## low-density amorphous structure of InGaZnO₄ at 4.75 grams per cubic centimetre, In atom (bonded to 5 O; 3.66 Å from the defect) at interstitial H (charge -1; as a hydroxyl; nearest metals Zn at 2.4 Å, In at 2.7 Å, In at 2.8 Å, Zn at 2.9 Å and In at 2.9 Å)
r2SCAN results
remark: not checked against measurements; a learned potential made the glass; metals trap two of the electrons, and in HSE06 such forms are almost never as stable as charge +1; includes a lasting rearrangement of the glass; without the cell's charged background, about 0.2 eV higher per unit of positive charge; with the core hole its sign may differ
ΔEB(In 1s, initial state) with respect to the pristine-film In average: -0.19 eV
initial-state contribution to the In 1s binding energy shift, referenced to the same atom with no defect present: -0.45 eV